Computed values

With PBEsol on HSE06 geometries, we obtain for substitutional tantalum in diamond cubic Si (Fd-3m, No. 227) (charge 0, spin 1/2, about D2d symmetry, nucleus: Ta with 4 Si at 2.51 Å, part of the defect and with the most spin) a net spin on the atom (in its Voronoi cell) of 0.554 electrons.